| compound | case | method | remark | result |
|---|---|---|---|---|
| reaction CHFBr⁺(g) → CHF(g) + Br⁺(g) | - | ωB97M-V//ωB97X-D3(BJ) | not checked against measurements | D(0 K) 6.12 eV |
| amorphous SiO2 with an OH coverage of 4.1 nm⁻² | etch step (*O)SiF3 + HCl(g) → *OH + SiClF3(g) (HCl breaking the last Si-O back bond; once the site has reacted with 2 HF), starting geometry around one Si atom: Si-F bonds of 1.56, 1.57 and 1.57 Å, Si-O bond of 1.60 Å, in a cell of 1.45 nm² | rev-vdW-DF2//r²SCAN+rVV10 | not checked against measurements; one patch of a glass that a learned potential made; one site of one small amorphous model; the surface is metastable, as it has a lower form | reactant adsorption energy before reaction (negative means binding) -0.37 eV; energy change of reaction, separated reactants to products after desorption 0.42 eV; lowest reaction energy found among the sites, separated reactants to separated products 0.25 eV; ΔE_rxn (separated reactants → adsorbed products, before desorption) 0.09 eV |